## wurtzite AlN doped with Zn on 6.25% of cation sites and charge-compensated by vacancies on 2.08% of the N sites, fully relaxed, single Al45Zn3N47 SQS
DFT-HSE06 results
remark: the same calculation in r2SCAN+rVV10 missed its lab check
high-frequency dielectric constant perpendicular to the c axis: 4.21
ion-clamped dielectric constant parallel to c: 4.42

## gas-phase reaction cyclo[CH(CH2CH3)CH2CH2CH2CH2CH2] → cyclo[CH(CH2CH3)CH2CH2CH2CHCH] + H2
optB88-vdW//PBE0-D3(BJ) results
remark: not checked against measurements
molar reaction enthalpy at 298 K: 106.3 kJ mol⁻¹

## one Li adatom on free-standing monolayer 1H-MoS2 with a 21.8° pentagon-heptagon tilt boundary containing Mo-Mo bonds
HSE06+rVV10 on r²SCAN+rVV10 geometries results
remark: not checked against measurements
penetration barrier through the sheet from the landing site: 2.05 eV

## Hf0.5Zr0.5O2:Mg (Pca2₁, 3.12% cation-site substitution, 1.56% of O sites vacant for charge balance), epitaxially strained to the (111) plane of the polar phase at -3% biaxial strain, in its own lowest-energy orientation, single Zr16Hf15MgO63 SQS
DFT-r2SCAN results
remark: not checked against measurements
shortest lattice parameter of the pseudocubic cell: 5.010 Å
length of the middle pseudocubic axis: 5.044 Å
longest pseudocubic axis: 5.188 Å

## scandium-doped wurtzite AlN (20.8% of cation sites), fully relaxed, single Al38Sc10N48 SQS
r²SCAN+rVV10 results
V/N_cation: 22.16 Å3
lattice constant ratio (c/a): 1.565
⟨u⟩: 0.3884

## amorphous SiO2 surface with an OH density of 4.1 nm⁻², reaction O-H* + MoO2Cl2 → O-MoO2Cl* + HCl at a full inhibitor layer of CF3COOH (bound by CF3COOH + OH* → C2O2F3* + H2O; 3.4 per nm²), 1.45 nm² slab cell, gas phase at 10 Pa
transition-state theory on ωB97M-V//r²SCAN+rVV10 results
remark: not checked against measurements; one patch of a glass that a learned potential made; the slab has a lower form; with estimated vibrations
Arrhenius activation energy of the surface reaction starting from the adsorbed state at 400 °C: 1.32 eV
log10 of the forward rate constant from the adsorbed state (s⁻¹) at 400 °C: 1.7
log10 of the backward rate constant (s⁻¹) at 400 °C: 8.2
log10 of the reaction probability per surface collision at 400 °C: -12.2

## amorphous In-Ga-Zn oxide (In:Ga:Zn = 1:3:6), Zn atom (bonded to 4 O at 1.85 to 2.13 Å), defect-free, quenched sample 3
HSE06 on r²SCAN geometries results
remark: such values missed their lab check; a learned potential made the glass; the sign means little, as η is near 1
⁶⁷Zn quadrupole coupling constant (C_Q): -31.3 MHz

## CH3 adsorbed on Si-terminated MnP-type RhSi(011) (axes b < a < c)
detailed balance with unit sticking on r²SCAN+rVV10//rev-vdW-DF2 results
remark: the same calculation in rev-vdW-DF2 missed its lab check on binding energies
log10(kd/s⁻¹) for desorption at 200 °C: -10.3
log10(kd/s⁻¹) for desorption at 300 °C: -5.8
log10(kd/s⁻¹) for desorption at 400 °C: -2.6

## zinc blende ZnO, unstrained
DFT-PBEsol results
remark: not checked against measurements
relative energy with respect to the wurtzite phase: 14.0 meV per formula unit

## isolated neutral Zn–Kr atom pair, lowest-energy state found, zero impact parameter, as a function of c.m. collision energy
scalar-relativistic Hartree-Fock results
remark: not checked against measurements
closest-approach distance at 1 eV: 2.587 Å
closest-approach distance at 3 eV: 2.104 Å
closest-approach distance at 10 eV: 1.676 Å
closest-approach distance at 30 eV: 1.355 Å
closest-approach distance at 100 eV: 1.044 Å
closest-approach distance at 300 eV: 0.811 Å

## aqueous conversion of [Cu(SO4)(H2O)5] (octahedral, doublet, ligand bound by 1 sulfuryl O) to [Cu(SO4)(H2O)3] (square pyramidal, doublet, ligand bound by 2 sulfuryl O), balanced by liquid water; ligand, in any protonation state: sulfate
r²SCAN-D4/SMD//B3LYP-D4 with no outer waters results
remark: not checked against measurements
standard Gibbs free energy change at 25 °C: -1.9 kJ mol⁻¹

## c-silicon, defect pair of substitutional C and substitutional As, total spin moment of 1 μB in the 0 charge state and 0 μB in the -1 charge state
DFT-HSE06 results
remark: the pair isn't bound at some charges
mass-weighted atomic displacement between the relaxed 0 and -1 charge states: 1.15 amu^½ Å
max. atomic displacement, 0/-1: 0.17 Å

## Al-Re compound Al6Re (Cmcm, no. 63), orientation-averaged, single crystal, diffuse surface scattering (p = 0)
r²SCAN+SOC + a Boltzmann size-effect model results
remark: not checked against measurements; its bulk resistivity comes from a calculation that missed its lab check
film resistivity ρ at t = 5 nm, T = 295 K: 90.4 μΩ·cm
film resistivity ρ at t = 10 nm, T = 295 K: 73.4 μΩ·cm
film resistivity ρ at t = 20 nm, T = 295 K: 64.7 μΩ·cm
film resistivity ρ at t = 50 nm, T = 295 K: 59.7 μΩ·cm

## the aqueous cleavage of the Ge-Si bond of Ge(OH)2F-SiH3 (a cluster model of SiGe) by HF2⁻, 3 further explicit waters, etchant at 1 mol/L, associative path
ωB97M-V/C-PCM//B3LYP-D4 results
remark: this method missed its lab check
relative free energy ΔG of the bond-cleaved intermediate Int3 bearing a new group on the centre at 25 °C (separated reactants taken as zero): 132.2 kJ mol⁻¹
G(TS4) − G(separated reactants) at 25 °C (TS4 involving 2 H transfers): 142.0 kJ mol⁻¹
G(product complex) − G(separated reactants) at 25 °C: -35.4 kJ mol⁻¹

## IrI(a) → Ir(a) + I(a) dissociation step on the Ir(111) facet
harmonic transition-state theory on r²SCAN+rVV10//rev-vdW-DF2 results
remark: the same calculation in rev-vdW-DF2 missed its lab check on barriers
log10 of the forward rate coefficient in s⁻¹ at 200 °C: 8.2
log10 of the forward rate coefficient in s⁻¹ at 300 °C: 8.9
log10 of the forward rate coefficient in s⁻¹ at 400 °C: 9.4
log₁₀(k_−1/s⁻¹), reverse step, per site with θ = 1 for each reacting adsorbate, T = 300 °C: 10.0

## nickel monoaluminide (NiAl) (Pm-3m, no. 221), Ge diffusion by exchange with a vacancy, on the Ni sublattice, in a pair with one Ni vacancy
DFT-r2SCAN results
QTAIM (Bader) net atomic charge of Ge at the saddle point: -0.62 e
μ(Ge) at the transition state: 0.0 μB
relaxation volume at the saddle point: 12.1 Å3
shortest Ge–Ni separation in the transition-state geometry: 2.14 Å
shortest Ge–Al separation in the transition-state geometry: 2.54 Å

## a free-standing (001) film of 4 cation layers cut from polar orthorhombic (Pca21) ZrO2, polar axis c, with 2 × (O replaced by 2 F) on each face per 27 Å² cell, faces named by its polarization as cut
one-shot HSE06 on r²SCAN+rVV10 orbitals and geometries results
remark: not checked against measurements
parent-crystal ΔE vs. bulk monoclinic (P21/c): 62.4 meV per cation

## reaction Pt(CH3)2(Cp)* → Pt(CH3)(Cp)* + CH3* on Si-terminated PtSi(011) (axes b < a < c)
harmonic transition-state theory on rev-vdW-DF2 results
remark: this method missed its lab check on barriers; the barrier may be far too high, as the path may not begin at the reactant's lowest pose
log10 of the forward rate coefficient in s⁻¹ at 200 °C: 5.6
log10 of the forward rate coefficient in s⁻¹ at 300 °C: 7.0
log10 of the forward rate coefficient in s⁻¹ at 400 °C: 7.9

## loss of one F atom from adsorbed CFO to the Rh(111) surface, leaving CO* and F*
harmonic transition-state theory on RPBE//rev-vdW-DF2 results
remark: the saddle is mainly another motion than the bond's breaking
log10 of the forward rate coefficient in s⁻¹ at 200 °C: 11.9
log10 of the forward rate coefficient in s⁻¹ at 300 °C: 12.1
log10 of the forward rate coefficient in s⁻¹ at 400 °C: 12.3
log₁₀(k_−1/s⁻¹), reverse step, per site with θ = 1 for each reacting adsorbate, T = 300 °C: 4.9

## clean W(110), reaction Hf(NMe2)4 → C8H23HfN4* + H* (by C-H scission; Hf(NMe2)4 = tetrakis(dimethylamido)hafnium) at a full inhibitor layer of hexafluoroacetylacetone (enol) (bound by Hhfac → C5HO2F6* + ½ H2; 2.0 per nm²), 1.48 nm² slab cell, gas phase at 10 Pa
transition-state theory on rev-vdW-DF2//r²SCAN+rVV10 results
remark: not checked against measurements; a product has no bond to the surface, and might desorb; assumes that the H is carried off; the inhibitors move aside, over an unknown barrier; with estimated vibrations
log10 of net reaction events per site per second at 150 °C, disregarding competing reactions: -1.7
log10 of net reaction events per site per second at 250 °C, disregarding competing reactions: -2.7
log10 of net reaction events per site per second at 350 °C, disregarding competing reactions: -3.3

## a-InGaZnO (In:Ga:Zn = 5:1:3), O atom (of a hydroxyl; neighbours In at 2.18 Å (which has 6 O), In at 2.19 Å (6 O), In at 2.27 Å (5 O); H at 0.984 Å; 0.98 Å from the defect) at interstitial H (charge +1; as a hydroxyl; nearest metals In at 2.3 Å, In at 2.5 Å, In at 2.6 Å, Ga at 2.6 Å and In at 3.2 Å)
HSE06 on r²SCAN geometries results
remark: such values missed their lab check; a learned potential made the glass
electric quadrupole coupling constant C_Q of the O-17 nucleus: -4.89 MHz
EFG tensor asymmetry: 0.43

## amorphous HfO2 surface with an OH density of 6.7 nm⁻², reaction O-H* + Ti(NMe2)4 → O-Ti(NMe2)3* + HNMe2 (Ti(NMe2)4 = tetrakis(dimethylamido)titanium), lateral cell area: 1.19 nm²
optB88-vdW//r²SCAN+rVV10 results
remark: not checked against measurements; one patch of a glass that a learned potential made; other bonds change too
energy of the adsorbed products relative to the separated reactants: -2.55 eV
ΔEr for non-interacting reactants going to non-interacting products: -1.70 eV
by-product desorption energy: 0.84 eV

## formation of CH2NC* and H* from adsorbed CH3NC on (010)-oriented ScSi with Sc/Si surface termination (Miller indices for c < a < b)
harmonic transition-state theory on rev-vdW-DF2 results
remark: this method missed its lab check on barriers
log10 of the forward rate coefficient in s⁻¹ at 200 °C: 3.4
log10 of the forward rate coefficient in s⁻¹ at 300 °C: 5.0
log10 of the forward rate coefficient in s⁻¹ at 400 °C: 6.2
log₁₀(k_−1/s⁻¹), reverse step, per site with θ = 1 for each reacting adsorbate, T = 300 °C: 7.1

## Br in place of one Si atom 4.5 Å below the Si-terminated hexagonal MoSi2(10-11) surface
rev-vdW-DF2 results
z(Br) − z(top atoms of clean surface): -4.46 Å
off-center displacement of Br: 0.09 Å
shortest Br–Mo distance: 2.58 Å
shortest Br–Si distance: 2.74 Å
net Bader charge of Br: -0.53 e
maximum host-atom displacement: 0.39 Å